Calculated properties

Compound	Case	Theory	Remark	QCC C_Q for In-115 [MHz]	Asymmetry ηQ of the quadrupole coupling tensor
InGaZnO4 (amorphous, low density, 5.24 g/cm³)	In atom (bonded to 5 O; 3.88 Å from the defect) at an O vacancy holding one H (charge +1; as H on metal; the missing O was bonded to 1 In, 1 Ga and 1 Zn; nearest metals Zn at 1.9 Å, In at 2.2 Å, Zn at 2.7 Å, Ga at 2.9 Å and In at 3.2 Å)	r2SCAN	such values missed their lab check, which had only other elements; a learned potential made the glass	353	0.48